DFT results

near-interfacial V_O in an amorphous Y2O3/SiO2 bilayer, both layers amorphous, interface 1, depth 0.7 Å into a-Y2O3, CN(Si) = 1, CN(Y) = 3 | HSE06 (remark: one site in one model; a nearby site is lower; a lower state of another sort isn't counted; a lower structure may be missing; this method missed its lab check) | (+2/+1) charge transition level above the VBM of amorphous Y2O3: 1.98 eV | trap depth below the conduction band of amorphous Y2O3, +2/+1 transition: 3.18 eV | (+2/+1) charge transition level above the VBM of amorphous SiO2: 3.42 eV | trap depth below the conduction band of amorphous SiO2, +2/+1 transition: 4.05 eV